Computed values

[HSE06] 2H-CuScO2: highest vibration at Γ, without the longitudinal shift, in HSE06 = 747 cm⁻¹, strength of the strongest infrared line in HSE06 = 2000 km/mol per formula unit, strength per volume of all the infrared lines in HSE06 = 55.92 km/mol per Å³, share of the strongest infrared line in the strength of all, in HSE06 = 70 %, frequency of the strongest infrared line in HSE06 = 352 cm⁻¹
[HSE06] kesterite Ag2ZnGeS4 (I-4): highest vibration at Γ, without the longitudinal shift, in HSE06 = 381 cm⁻¹, scattering efficiency of the strongest Raman line between 150 and 450 cm⁻¹ in HSE06 = 1370.6 10⁻⁹ per cm and steradian, scattering efficiency of all the Raman lines between 150 and 450 cm⁻¹, longitudinal ones aside, in HSE06 = 3018.7 10⁻⁹ per cm and steradian, share of the strongest Raman line between 150 and 450 cm⁻¹ in the spectrum's area, in HSE06 = 40 %, strongest Raman line between 150 and 450 cm⁻¹ in HSE06 = 367 cm⁻¹
[HSE06] cubic Mg6HfS8 (Fm-3m, No. 225): highest vibration at Γ, without the longitudinal shift, in HSE06 = 362 cm⁻¹, strength of the strongest infrared line in HSE06 = 7227 km/mol per formula unit, strength per volume of all the infrared lines in HSE06 = 29.16 km/mol per Å³, share of the strongest infrared line in the strength of all, in HSE06 = 88 %, frequency of the strongest infrared line in HSE06 = 225 cm⁻¹
[HSE06] orthorhombic RbPrCdSe3 (Cmcm, No. 63): highest vibration at Γ, without the longitudinal shift, in HSE06 = 202 cm⁻¹, strength of the strongest infrared line in HSE06 = 386 km/mol per formula unit, strength per volume of all the infrared lines in HSE06 = 5.32 km/mol per Å³, share of the strongest infrared line in the strength of all, in HSE06 = 37 %